- Ag2Al2SSe3 (C2): GGA-PBEsol isotropic aggregate V_S 1.896 km/s, Debye temperature Θ_D from the average sound velocity 222.7 K
- NiCu (C2/m): r2SCAN meta-GGA mean atomic volume 10.8 Å3/atom